Computed values

rhombohedral Ba2Pd6GaAs (No. 166), neutral Ga interstitial (Ga_i), 30-atom host supercell
functional: r²SCAN
maximum atomic displacement in the host lattice: 1.279 Å